Relaxed structures from a DFT study of an As vacancy near the interface of HfO2 on GaAs(110)

They can include metastable forms and reference structures, such as a clean host or a free molecule. Learned potentials proposed many of the starting structures, and made any amorphous part.

A periodic cell (As47Ga48H4Hf39O78, charge -1), relaxed in r2SCAN:
216
Lattice="11.3358 0 0 0 12.0234 0 -0.0142 0.5917 27.5038" pbc="T T T"
Ga 8.217 2.306 0.084
As 1.231 0.113 0.325
As 6.896 4.401 0.282
Ga 2.8 2.065 0.42
As 1.281 4.059 0.379
Ga 8.697 10.402 0.449
Ga 8.502 6.197 0.591
Ga 2.645 10.157 0.598
As 1.264 8.09 0.705
As 7.326 8.355 0.652
Ga 2.598 6.039 0.778
Ga 5.822 0.224 2.204
As 9.785 2.209 2.197
Ga 11.314 0.256 2.415
As 4.261 2.154 2.403
Ga 11.285 4.119 2.435
Ga 5.632 4.207 2.399
As 4.285 10.274 2.394
As 4.282 6.235 2.49
Ga 5.673 8.268 2.505
As 9.924 10.277 2.55
As 9.917 6.172 2.55
Ga 11.225 8.229 2.688
Ga 8.471 2.192 4.307
As 7.027 0.207 4.376
As 1.384 0.251 4.44
Ga 2.875 2.199 4.432
As 1.416 4.191 4.4
As 7.031 4.183 4.416
Ga 2.821 10.279 4.418
Ga 2.811 6.224 4.476
Ga 8.428 6.19 4.497
As 7.051 8.23 4.513
Ga 8.446 10.256 4.501
As 1.419 8.247 4.558
As 9.866 2.22 6.346
Ga 5.622 0.223 6.412
Ga 5.622 4.21 6.44
Ga 11.306 4.216 6.395
Ga 11.297 0.23 6.472
As 4.204 2.214 6.468
As 4.212 6.224 6.481
As 9.873 6.223 6.467
Ga 11.287 8.236 6.532
Ga 5.598 8.252 6.493
As 9.876 10.245 6.497
As 4.181 10.256 6.458
As 7.022 0.219 8.435
Ga 8.441 2.23 8.364
As 1.365 4.228 8.392
As 7.022 4.229 8.441
As 1.326 0.237 8.523
Ga 2.782 2.215 8.482
Ga 2.785 6.228 8.489
Ga 8.419 6.248 8.457
As 1.353 8.222 8.531
As 7.007 8.264 8.496
Ga 2.737 10.259 8.474
Ga 8.454 10.253 8.51
Ga 5.533 0.241 10.415
As 9.866 2.26 10.355
Ga 5.578 4.176 10.444
Ga 11.26 4.287 10.363
As 4.111 2.217 10.511
As 4.181 6.22 10.495
As 9.777 6.242 10.475
Ga 11.258 8.208 10.546
Ga 5.545 8.253 10.486
As 4.116 10.253 10.495
As 9.907 10.253 10.52
Ga 11.309 0.283 10.625
Ga 8.375 2.385 12.275
As 1.357 4.25 12.293
As 7.192 12.236 12.301
Ga 8.199 6.148 12.396
As 6.913 8.234 12.515
Ga 8.5 10.111 12.508
Ga 2.629 10.352 12.489
As 6.769 4.167 12.564
Ga 2.806 6.218 12.564
As 1.342 8.223 12.567
As 1.389 0.411 12.688
Ga 3.059 2.453 12.849
Ga 11.181 4.442 14.149
As 9.893 2.287 14.192
Ga 5.981 11.697 14.234
As 9.505 6.195 14.429
Ga 11.082 8.104 14.437
Ga 4.961 3.511 14.544
Ga 5.459 8.176 14.536
As 4.06 10.306 14.471
Ga 11.098 12.221 14.595
As 4.05 6.165 14.668
As 9.725 10.179 14.705
H 8.855 2.329 15.293
O 1.017 4.818 15.484
H 6.359 8.62 15.817
O 6.53 11.571 16.05
O 0.424 7.864 16.281
O 0.087 0.67 16.491
O 7.331 3.495 16.658
Hf 8.391 5.112 16.707
Hf 1.772 6.078 16.672
Hf 4.406 11.685 16.823
O 10.007 4.071 16.964
O 2.88 1.003 17.063
O 8.416 8.451 17.274
Hf 10.414 9.074 17.323
O 3.207 4.575 17.38
O 6.573 6.131 17.434
Hf 7.38 10.299 17.419
O 5.177 1.323 17.64
Hf 10.648 2.34 17.568
O 2.8 10.576 17.592
O 3.297 7.263 17.702
O 9.264 10.824 17.822
O 5.323 10.184 17.942
Hf 1.328 12.069 18.022
O 8.829 1.596 18.111
Hf 6.857 2.257 18.077
Hf 4.722 5.739 18.118
O 1.254 2.447 18.198
Hf 3.417 2.719 18.247
O 0.826 5.637 18.308
O 5.3 3.726 18.521
O 8.89 5.939 18.5
O 0.306 10.214 18.5
Hf 3.658 9.051 18.581
Hf 7.464 7.407 18.818
O 10.55 7.905 19.007
O 7.159 11.835 19.135
O 11.026 0.875 19.184
O 5.32 7.656 19.222
O 7.433 9.341 19.438
Hf 10.713 5.853 19.546
Hf 9.244 12.006 19.507
O 10.572 3.527 19.696
O 2.121 0.654 19.878
O 7.272 3.074 19.902
O 2.153 8.945 19.939
O 2.49 3.692 19.971
O 4.435 1.998 20.142
O 4.685 5.359 20.173
Hf 0.139 9.111 20.343
O 4.128 10.375 20.271
Hf 0.895 2.432 20.363
Hf 6.201 10.546 20.513
Hf 5.48 3.509 20.847
O 7.338 6.884 20.778
O 10.106 10.595 20.876
Hf 8.917 3.462 20.997
O 0.717 6.429 21.028
O 8.962 1.308 21.055
O 9.462 5.387 21.14
Hf 3.513 0.544 21.29
Hf 5.339 6.937 21.271
Hf 2.425 5.185 21.448
O 3.365 7.151 21.573
O 5.473 12.119 21.571
O 10.065 8.071 21.659
Hf 3.111 9.191 21.817
O 5.363 8.93 21.862
O 0.261 1.334 22.039
O 1.044 3.746 22.028
O 7.317 4.408 22.136
O 1.116 8.985 22.249
O 7.572 10.853 22.155
O 4.128 4.224 22.295
O 2.919 1.849 22.628
Hf 8.258 6.319 22.562
O 6.018 2.351 22.694
Hf 9.262 9.649 22.662
O 3.116 11.067 22.671
Hf 9.791 0.963 22.89
O 9.454 3.077 22.908
Hf 0.264 7.24 23.02
O 5.961 6.564 23.166
O 1.869 5.906 23.316
O 7.81 8.339 23.297
Hf 6.358 12.307 23.336
O 10.053 6.063 23.582
Hf 1.051 2.489 23.688
O 10.121 11.181 23.738
Hf 5.888 8.698 23.912
O 8 1.168 24.008
Hf 4.311 3.052 23.967
Hf 7.633 3.229 23.956
O 3.614 8.847 23.979
O 10.286 8.625 24.137
O 5.671 10.649 24.304
O 4.718 0.982 24.478
O 7.886 5.365 24.482
O 10.843 1.484 24.603
Hf 3.534 11.425 24.623
O 2.503 3.253 24.832
O 0.259 4.254 24.82
O 4.09 5.085 24.792
O 1.83 12.442 24.752
O 6.001 3.565 25.026
O 0.927 7.289 25.125
Hf 2.104 5.298 25.224
Hf 5.9 5.72 25.192
O 0.989 9.886 25.33
Hf 9.887 5.092 25.358
Hf 0.053 11.703 25.407
O 5.785 7.659 25.556
Hf 2.578 8.569 25.672
O 8.875 3.401 25.794
Hf 10.738 8.601 26.028
O 3.142 6.803 26.422
O 3.462 10.326 26.355
O 9.754 6.805 26.536
O 10.019 10.459 26.562
H 3.863 2.591 26.791
H 6.389 8.936 26.978
As 7.028 0.74 27.501

A periodic cell (As47Ga48H4Hf39O78, charge -3), relaxed in r2SCAN:
216
Lattice="11.3358 0 0 0 12.0234 0 -0.0142 0.5917 27.5038" pbc="T T T"
Ga 8.224 2.309 0.058
As 1.233 0.108 0.327
As 6.899 4.399 0.257
Ga 2.807 2.054 0.414
As 1.299 4.049 0.387
Ga 8.705 10.392 0.436
Ga 8.508 6.183 0.575
As 7.333 8.345 0.639
Ga 2.64 10.147 0.593
As 1.264 8.078 0.712
Ga 2.606 6.033 0.775
Ga 5.833 0.224 2.191
As 9.789 2.21 2.181
Ga 11.316 0.255 2.407
As 4.273 2.154 2.389
Ga 11.294 4.116 2.429
Ga 5.643 4.209 2.371
As 4.292 10.274 2.378
As 4.291 6.236 2.481
As 9.924 6.17 2.536
Ga 5.68 8.269 2.489
As 9.924 10.276 2.542
Ga 11.228 8.229 2.684
Ga 8.477 2.199 4.288
As 7.033 0.213 4.361
As 1.392 0.252 4.422
Ga 2.883 2.201 4.409
As 1.422 4.194 4.395
As 7.033 4.189 4.389
Ga 2.837 10.282 4.405
Ga 2.815 6.231 4.462
Ga 8.433 6.193 4.478
As 7.056 8.232 4.495
As 1.425 8.255 4.548
Ga 8.449 10.261 4.493
As 9.872 2.229 6.321
Ga 5.637 0.229 6.405
Ga 11.3 0.235 6.448
As 4.212 2.219 6.435
Ga 5.62 4.224 6.409
Ga 11.305 4.227 6.391
As 9.88 6.235 6.442
As 4.199 10.26 6.439
As 4.201 6.237 6.469
Ga 5.613 8.248 6.484
Ga 11.29 8.255 6.522
As 9.873 10.254 6.484
Ga 8.449 2.239 8.343
As 7.032 0.229 8.419
Ga 2.766 2.223 8.426
As 1.37 4.242 8.383
As 7.025 4.24 8.393
As 1.32 0.239 8.486
Ga 8.452 6.239 8.453
Ga 2.755 6.268 8.478
As 1.33 8.273 8.526
As 7.023 8.255 8.48
Ga 2.76 10.276 8.458
Ga 8.448 10.259 8.504
As 9.857 2.272 10.334
Ga 5.598 0.256 10.446
As 4.137 2.221 10.401
Ga 0.03 4.225 10.436
Ga 5.521 4.236 10.357
As 9.882 6.231 10.434
Ga 11.23 0.252 10.544
As 4.17 6.28 10.457
Ga 5.549 8.314 10.472
As 4.11 10.296 10.476
Ga 11.23 8.27 10.558
As 9.792 10.287 10.561
Ga 8.3 2.269 12.225
As 6.889 4.266 12.335
Ga 8.329 6.258 12.333
As 1.527 4.121 12.376
As 1.328 8.188 12.548
As 6.948 8.308 12.466
Ga 2.632 10.291 12.519
As 1.248 0.275 12.597
As 6.839 0.351 12.558
Ga 2.845 6.212 12.557
Ga 8.303 10.337 12.577
Ga 3.063 2.043 12.676
As 9.851 2.287 14.119
Ga 11.199 4.419 14.127
Ga 4.916 1.04 14.224
As 9.53 6.168 14.422
Ga 11.056 8.093 14.416
As 4.056 10.514 14.4
Ga 5.468 8.557 14.453
Ga 6.219 5.104 14.597
As 4.122 6.447 14.641
Ga 11.023 12.219 14.592
As 9.679 10.177 14.705
H 8.807 2.338 15.21
O 1.034 4.867 15.442
H 6.501 8.919 15.693
O 0.415 7.875 16.262
O 0.072 0.686 16.464
Hf 8.187 4.952 16.666
Hf 1.739 6.093 16.691
Hf 4.506 11.887 16.747
O 6.722 12.093 16.699
O 7.237 3.276 16.81
O 9.915 3.983 16.832
O 2.868 1.12 16.957
O 3.186 4.607 17.341
O 8.428 8.408 17.262
Hf 10.391 9.064 17.312
Hf 7.335 10.333 17.431
O 6.491 6.107 17.482
Hf 10.639 2.356 17.559
O 2.816 10.684 17.58
O 3.227 7.303 17.724
O 5.309 10.12 17.722
O 9.261 10.761 17.875
Hf 6.895 1.807 18.031
Hf 1.39 12.127 17.955
O 4.952 1.291 18.096
O 8.928 1.48 18.145
O 1.23 2.478 18.184
Hf 4.641 5.761 18.176
Hf 3.382 2.743 18.315
O 0.73 5.586 18.253
O 8.843 5.871 18.462
Hf 3.672 9.139 18.505
O 0.305 10.196 18.511
O 5.193 3.8 18.64
Hf 7.462 7.381 18.756
O 10.532 7.879 19
O 11.112 0.84 19.218
O 5.284 7.668 19.23
O 7.22 11.839 19.302
O 7.359 9.331 19.406
Hf 10.65 5.843 19.523
Hf 9.364 11.938 19.514
O 10.532 3.488 19.658
O 2.21 0.749 19.816
O 7.231 2.877 19.858
O 2.181 8.991 19.94
O 2.416 3.743 19.958
O 4.53 5.425 20.249
O 4.202 10.384 20.225
Hf 0.168 9.074 20.309
O 4.373 2.108 20.358
Hf 0.871 2.433 20.351
Hf 6.262 10.555 20.595
O 7.326 6.872 20.747
Hf 5.513 3.585 20.784
Hf 8.855 3.379 20.924
O 10.145 10.541 20.916
O 0.723 6.42 21.001
O 9.024 1.26 21.058
O 9.443 5.32 21.114
Hf 5.33 6.995 21.244
Hf 3.527 0.564 21.299
Hf 2.465 5.19 21.451
O 3.362 7.19 21.652
O 10.049 8.018 21.659
O 5.465 12.101 21.651
Hf 3.112 9.211 21.788
O 5.361 8.957 21.898
O 0.293 1.312 22.046
O 1.059 3.733 22.039
O 7.282 4.381 22.06
O 1.115 8.97 22.243
O 7.603 10.84 22.233
O 4.129 4.189 22.318
Hf 8.268 6.293 22.506
O 2.923 1.814 22.708
Hf 9.295 9.622 22.674
O 3.103 11.063 22.666
O 6.062 2.319 22.767
Hf 9.812 0.957 22.898
O 9.423 3.057 22.867
Hf 0.276 7.217 22.991
O 5.965 6.561 23.145
O 1.868 5.89 23.32
O 7.824 8.314 23.291
Hf 6.38 12.304 23.397
O 10.061 6.045 23.553
Hf 1.083 2.483 23.674
O 10.154 11.168 23.749
Hf 7.624 3.204 23.922
Hf 5.914 8.692 23.921
Hf 4.319 3.028 23.971
O 3.625 8.891 24.009
O 8.041 1.151 24.052
O 10.299 8.601 24.14
O 7.893 5.331 24.422
O 5.699 10.629 24.36
O 4.727 0.952 24.524
O 10.875 1.483 24.606
Hf 3.555 11.38 24.618
O 0.264 4.252 24.829
O 4.09 5.084 24.79
O 1.851 12.389 24.797
O 2.51 3.248 24.858
O 6.012 3.568 25.04
Hf 5.909 5.706 25.138
O 0.932 7.273 25.13
Hf 2.106 5.289 25.22
Hf 9.884 5.082 25.324
O 0.984 9.861 25.348
Hf 0.066 11.695 25.403
O 5.803 7.638 25.556
Hf 2.579 8.556 25.668
O 8.885 3.396 25.794
Hf 10.746 8.583 26.026
O 3.146 6.798 26.429
O 3.458 10.308 26.375
O 9.752 6.783 26.524
O 10.018 10.44 26.566
H 3.875 2.571 26.794
H 6.401 8.921 26.962
As 7.041 0.737 27.493

A periodic cell (As47Ga48H4Hf39O78, charge +3), relaxed in HSE06:
216
Lattice="11.3358 0 0 0 12.0234 0 -0.0142 0.5917 27.5038" pbc="T T T"
Ga 8.205 2.257 0.125
As 1.244 0.107 0.303
As 6.903 4.361 0.297
Ga 2.819 2.048 0.425
As 1.304 4.036 0.432
Ga 8.682 10.373 0.47
Ga 8.492 6.167 0.627
As 7.325 8.319 0.647
Ga 2.655 10.157 0.575
As 1.297 8.077 0.728
Ga 2.618 6.016 0.801
Ga 5.831 0.19 2.181
As 9.802 2.177 2.196
Ga -0.002 0.233 2.39
As 4.287 2.122 2.404
Ga 11.284 4.093 2.45
Ga 5.643 4.175 2.404
As 4.301 10.249 2.371
As 4.313 6.21 2.497
Ga 5.684 8.246 2.488
As 9.947 10.256 2.544
As 9.94 6.147 2.558
Ga 11.235 8.207 2.691
As 7.063 0.179 4.338
Ga 8.494 2.164 4.289
As 1.416 0.223 4.412
Ga 2.894 2.17 4.41
As 1.449 4.163 4.393
As 7.069 4.157 4.408
Ga 2.847 10.252 4.379
Ga 2.836 6.196 4.458
Ga 8.451 6.168 4.483
As 1.457 8.219 4.541
As 7.088 8.207 4.485
Ga 8.475 10.231 4.478
Ga 5.666 0.184 6.341
As 9.908 2.196 6.331
Ga -0.003 0.206 6.416
As 4.265 2.185 6.44
Ga 0.002 4.189 6.361
Ga 5.664 4.189 6.408
As 9.921 6.196 6.445
Ga 5.644 8.222 6.443
As 4.234 10.225 6.412
As 4.263 6.197 6.459
Ga 11.33 8.209 6.495
As 9.932 10.217 6.46
As 7.096 0.179 8.348
Ga 8.487 2.198 8.325
Ga 2.81 2.187 8.39
As 1.428 4.209 8.364
As 7.076 4.201 8.423
Ga 2.838 6.213 8.438
Ga 8.48 6.219 8.411
As 7.076 8.232 8.442
Ga 2.811 10.23 8.403
Ga 8.525 10.208 8.447
As 1.391 0.199 8.468
As 1.43 8.203 8.486
As 9.933 2.214 10.332
Ga 11.32 4.241 10.302
Ga 5.664 12.172 10.31
As 4.271 2.179 10.42
Ga 5.601 4.252 10.374
As 9.894 6.225 10.415
Ga 5.662 8.265 10.423
As 4.186 10.228 10.443
As 4.249 6.263 10.468
Ga 0.058 8.159 10.499
As 9.987 10.165 10.46
Ga 11.317 12.218 10.485
Ga 2.508 2.161 12.05
As 7.279 12.215 12.19
Ga 8.549 2.306 12.311
As 1.453 4.298 12.289
Ga 8.412 6.272 12.347
As 7.049 4.206 12.357
Ga 2.718 10.218 12.417
As 7.013 8.279 12.456
Ga 8.632 10.132 12.464
Ga 2.996 6.216 12.568
As 1.423 8.14 12.57
As 1.295 12.208 12.661
Ga 5.915 11.417 13.903
As 10.046 2.411 14.241
Ga -0.004 4.577 14.185
As 9.652 6.29 14.424
Ga 6.053 4.736 14.47
Ga 11.176 8.229 14.453
Ga 5.651 8.259 14.526
As 3.99 10.201 14.479
As 4.24 6.24 14.741
As 9.757 10.223 14.684
Ga 11.059 12.267 14.696
H 9.001 2.519 15.326
O 1.239 5.183 15.368
O 6.372 11.699 15.642
H 6.558 8.556 15.762
O 7.079 4.212 15.914
O 0.407 8.057 16.324
O 0.075 0.743 16.523
Hf 4.422 11.842 16.744
Hf 8.39 5.694 16.827
Hf 1.538 6.268 16.891
O 8.681 7.891 17.248
O 3.102 1.247 17.276
O 5.868 1.225 17.448
O 9.019 3.839 17.37
O 6.548 6.304 17.449
Hf 10.267 9.068 17.395
Hf 7.314 11.68 17.434
O 8.527 1.351 17.631
Hf 6.934 2.917 17.628
O 3.223 7.473 17.648
O 2.786 10.769 17.563
Hf 10.4 2.383 17.711
O 2.881 4.921 17.721
O 5.087 3.801 17.781
O 9.02 10.686 17.821
O 5.412 10.514 17.869
O 0.128 5.507 17.985
Hf 4.648 5.931 18.047
Hf 1.309 12.215 18.053
O 1.103 2.465 18.194
Hf 3.21 3.013 18.387
Hf 3.708 9.248 18.566
O 0.086 10.431 18.706
O 8.717 5.992 18.816
Hf 7.404 7.589 18.991
O 10.827 0.94 19.129
O 10.685 7.931 19.066
O 5.272 7.76 19.241
O 7.295 11.796 19.478
O 7.161 3.211 19.651
O 10.438 3.457 19.685
Hf 10.563 5.921 19.681
Hf 9.377 11.681 19.662
O 1.989 0.714 19.939
O 2.172 9.051 19.9
O 7.726 9.301 19.885
O 4.357 2.147 20.004
O 4.962 5.221 19.966
O 2.259 3.757 20.053
O 4.22 10.343 20.268
Hf 0.191 9.136 20.425
Hf 0.748 2.409 20.472
Hf 6.294 10.475 20.67
O 7.242 6.84 20.865
O 8.966 1.241 20.98
Hf 5.539 3.432 20.985
Hf 8.78 3.393 20.957
O 0.693 6.382 21.035
O 10.17 10.589 21.125
O 9.418 5.278 21.245
Hf 3.514 0.582 21.254
Hf 5.259 6.748 21.325
O 3.301 7.055 21.457
Hf 2.269 5.157 21.586
O 5.453 12.121 21.594
O 10.076 8.041 21.698
Hf 3.15 9.152 21.805
O 5.314 8.795 21.897
O 0.183 1.277 22.096
O 0.9 3.689 22.124
O 7.227 4.329 22.114
O 4.145 4.315 22.233
O 1.164 8.9 22.262
O 7.538 10.839 22.339
O 2.917 1.887 22.561
Hf 8.182 6.253 22.618
O 3.069 11.071 22.578
O 5.932 2.315 22.714
Hf 9.21 9.564 22.773
Hf 9.682 0.891 22.897
O 9.319 2.98 22.862
Hf 0.206 7.24 23.103
O 5.898 6.494 23.219
O 1.782 5.887 23.394
O 7.761 8.256 23.362
Hf 6.262 12.273 23.412
O 9.994 6.046 23.64
Hf 0.955 2.409 23.771
O 10.025 11.138 23.821
Hf 5.822 8.645 23.94
O 7.915 1.129 24.05
Hf 4.239 3.046 23.971
Hf 7.615 3.177 24.048
O 3.546 8.825 23.957
O 10.273 8.592 24.199
O 5.541 10.604 24.298
O 4.597 0.959 24.483
O 7.822 5.31 24.502
O 10.721 1.44 24.622
Hf 3.421 11.389 24.578
O 1.725 12.446 24.672
O 2.438 3.216 24.833
O 4.017 5.036 24.796
O 0.193 4.216 24.903
O 5.928 3.527 25.024
Hf 5.822 5.673 25.237
O 0.892 7.273 25.184
Hf 2.042 5.246 25.305
O 0.966 9.871 25.348
Hf 9.832 5.081 25.406
Hf 11.314 11.66 25.42
O 5.694 7.616 25.58
Hf 2.556 8.536 25.692
O 8.825 3.366 25.802
Hf 10.739 8.57 26.113
O 3.423 10.315 26.321
O 3.116 6.761 26.431
O 9.739 6.785 26.581
O 10.014 10.425 26.61
H 3.879 2.622 26.787
H 6.406 8.869 26.961
As 7.022 0.701 27.492

A periodic cell (As47Ga48H4Hf39O78, charge +2, net moment 1 μB), relaxed in HSE06:
216
Lattice="11.3358 0 0 0 12.0234 0 -0.0142 0.5917 27.5038" pbc="T T T"
Ga 8.207 2.259 0.123
As 1.243 0.105 0.302
As 6.902 4.364 0.292
Ga 2.822 2.047 0.429
As 1.309 4.036 0.432
Ga 8.686 10.372 0.476
Ga 8.497 6.165 0.63
Ga 2.657 10.157 0.575
As 1.295 8.077 0.723
As 7.327 8.317 0.651
Ga 2.622 6.018 0.799
Ga 5.837 0.188 2.19
As 9.806 2.176 2.199
Ga 0.006 0.23 2.399
As 4.289 2.118 2.41
Ga 5.648 4.171 2.409
As 4.303 10.245 2.375
Ga 11.294 4.088 2.458
As 4.314 6.207 2.501
Ga 5.688 8.242 2.498
As 9.95 10.252 2.55
As 9.945 6.143 2.562
Ga 11.241 8.204 2.698
As 7.068 0.175 4.345
Ga 8.502 2.16 4.302
As 1.421 0.218 4.423
Ga 2.905 2.164 4.431
As 1.455 4.156 4.405
As 7.072 4.152 4.414
Ga 2.855 10.247 4.394
Ga 2.844 6.189 4.473
Ga 8.459 6.162 4.496
As 1.463 8.214 4.548
As 7.093 8.202 4.494
Ga 8.483 10.226 4.493
As 9.916 2.189 6.342
Ga 0.008 0.198 6.44
Ga 5.673 0.182 6.355
Ga 0.013 4.182 6.384
Ga 5.668 4.177 6.424
As 4.241 10.218 6.427
As 4.263 2.176 6.466
As 4.267 6.189 6.475
As 9.928 6.189 6.457
Ga 0.004 8.202 6.512
Ga 5.654 8.213 6.463
As 9.938 10.209 6.475
Ga 8.497 2.191 8.345
Ga 2.824 2.178 8.448
As 1.438 4.196 8.383
As 7.084 4.193 8.433
Ga 8.495 6.204 8.437
Ga 2.819 10.227 8.43
As 7.105 12.193 8.354
As 1.396 0.194 8.489
Ga 2.846 6.201 8.469
As 1.436 8.196 8.502
As 7.086 8.22 8.461
Ga 8.534 10.201 8.473
As 9.948 2.207 10.347
Ga 5.651 12.209 10.305
Ga 0.04 4.207 10.361
Ga 5.589 4.199 10.377
As 9.922 6.193 10.433
Ga 5.646 8.254 10.434
As 4.232 2.168 10.475
As 4.254 6.237 10.495
Ga 0.047 8.154 10.512
As 4.193 10.232 10.465
As 9.997 10.176 10.481
Ga 0.019 12.228 10.537
As 7.276 12.215 12.183
Ga 8.55 2.299 12.321
As 1.521 4.186 12.32
Ga 8.412 6.259 12.348
As 7.051 4.199 12.355
Ga 2.685 10.226 12.433
As 7.013 8.263 12.456
Ga 8.614 10.127 12.472
Ga 2.92 2.151 12.582
Ga 2.95 6.168 12.582
As 1.423 8.13 12.571
As 1.35 12.256 12.665
Ga 5.852 11.497 13.881
As 10.059 2.394 14.245
Ga 0.027 4.57 14.151
As 9.662 6.268 14.42
Ga 11.161 8.226 14.437
Ga 5.999 4.676 14.453
Ga 5.651 8.251 14.52
As 3.995 10.183 14.473
Ga 11.105 12.247 14.645
As 4.234 6.234 14.749
As 9.755 10.224 14.687
H 9.007 2.467 15.331
O 1.224 5.176 15.386
O 6.358 11.727 15.625
H 6.557 8.548 15.76
O 7.054 4.2 15.912
O 0.397 8.058 16.322
O 0.069 0.736 16.512
Hf 4.403 11.858 16.709
Hf 8.374 5.681 16.802
Hf 1.528 6.279 16.882
O 8.669 7.892 17.237
O 3.087 1.253 17.277
O 5.852 1.228 17.448
O 9.011 3.836 17.355
O 6.541 6.305 17.441
Hf 10.249 9.074 17.37
Hf 7.29 11.678 17.412
O 2.77 10.777 17.545
O 8.513 1.347 17.628
Hf 6.919 2.915 17.615
O 3.218 7.486 17.639
Hf 10.388 2.371 17.672
O 2.87 4.932 17.727
O 5.074 3.803 17.783
O 5.394 10.523 17.84
O 8.997 10.685 17.813
O 0.132 5.514 17.994
Hf 4.636 5.94 18.025
Hf 1.299 12.222 18.037
O 1.088 2.471 18.185
Hf 3.198 3.022 18.375
Hf 3.7 9.264 18.543
O 0.065 10.437 18.696
O 8.709 5.987 18.797
Hf 7.401 7.587 18.97
O 10.813 0.946 19.113
O 10.668 7.939 19.058
O 5.265 7.765 19.231
O 7.279 11.797 19.466
O 7.149 3.216 19.644
Hf 9.363 11.686 19.639
O 10.424 3.462 19.675
Hf 10.55 5.93 19.669
O 1.973 0.717 19.934
O 2.161 9.063 19.887
O 7.709 9.299 19.877
O 4.345 2.152 20.002
O 2.247 3.757 20.047
O 4.948 5.227 19.96
O 4.212 10.35 20.251
Hf 0.176 9.146 20.407
Hf 0.73 2.415 20.452
Hf 6.286 10.481 20.657
Hf 8.771 3.395 20.939
O 7.236 6.842 20.852
O 8.953 1.244 20.969
Hf 5.528 3.442 20.973
O 0.68 6.383 21.033
O 10.153 10.597 21.112
Hf 3.501 0.59 21.242
O 9.406 5.282 21.236
Hf 5.251 6.762 21.302
O 3.291 7.06 21.45
Hf 2.259 5.159 21.576
O 5.44 12.123 21.587
O 10.065 8.047 21.69
Hf 3.138 9.158 21.786
O 5.301 8.804 21.887
O 0.173 1.28 22.082
O 0.891 3.691 22.115
O 7.217 4.332 22.107
O 4.129 4.309 22.229
O 1.152 8.906 22.248
O 7.529 10.845 22.331
O 2.906 1.885 22.561
Hf 8.173 6.255 22.603
O 3.06 11.074 22.566
O 5.923 2.318 22.706
O 9.31 2.982 22.849
Hf 9.201 9.569 22.763
Hf 9.674 0.894 22.881
Hf 0.198 7.244 23.089
O 5.885 6.499 23.203
O 1.774 5.889 23.386
O 7.751 8.261 23.351
Hf 6.254 12.276 23.401
O 9.985 6.051 23.63
Hf 0.95 2.41 23.756
O 10.019 11.142 23.811
Hf 5.812 8.647 23.927
O 3.535 8.834 23.95
O 7.907 1.132 24.039
Hf 4.23 3.047 23.963
Hf 7.607 3.179 24.034
O 10.264 8.596 24.191
O 5.535 10.607 24.289
O 4.589 0.958 24.476
O 7.812 5.314 24.49
O 10.716 1.442 24.61
Hf 3.414 11.386 24.567
O 1.718 12.444 24.664
O 2.429 3.218 24.826
O 4.009 5.038 24.789
O 0.184 4.222 24.898
O 5.921 3.53 25.014
Hf 5.815 5.676 25.225
O 0.886 7.277 25.174
Hf 2.033 5.248 25.298
O 0.96 9.874 25.34
Hf 9.821 5.086 25.395
Hf 11.307 11.665 25.411
O 5.689 7.619 25.569
Hf 2.55 8.539 25.687
O 8.817 3.37 25.791
Hf 10.734 8.573 26.104
O 3.418 10.318 26.313
O 3.111 6.764 26.423
O 9.737 6.786 26.574
O 10.011 10.427 26.604
H 3.877 2.622 26.784
H 6.411 8.863 26.962
As 7.026 0.701 27.496
